With optB88-vdW//r2SCAN+rVV10, we obtain for MoO2Cl2 adsorbed on a full inhibitor layer of 1,3-dimethylimidazol-2-ylidene (bound by IMe + H* → C5H9N2*; 0.7 per nm²) on amorphous SiO2 with 4.1 OH per nm² (1.45 nm² cell) (remark: not checked against measurements; includes a rearrangement of the surface; one patch of a glass that a learned potential made; the slab has a lower form) an energy change on adsorption of the intact molecule (negative if bound) of -1.42 eV.
With RPBE//r2SCAN+rVV10, we obtain for the reaction H(surface) + 1/2 I2(g) → I(surface) + 1/2 H2(g) on (2×1)-reconstructed Si(100) with one H on every dimer atom after H→I exchange of 5.1 per nm² (periodic surface cell, 1.18 nm² in area) (remark: r2SCAN+rVV10 missed its lab check on metals) an integral reaction energy at this coverage, averaged from zero coverage of -0.57 eV.